Formula	Space group	Functional	Average partial charge on barium by Bader partitioning [e]	Average partial charge on gold by Bader partitioning [e]	Average partial charge on tin by Bader partitioning [e]
Ba2AuSn2 intermetallic	C2/m, No. 12	r²SCAN	1.26	-1.04	-0.74